DFT results

Crystal; Symmetry; System; Functional; Energy relative to the unstrained cell [meV/atom]; Mean in-plane stress, positive in tension [GPa]
Bi6Te5Se; #156; (0001) plane strained biaxially by -2%; GFN1-xTB (tight binding); 4.049; -1.075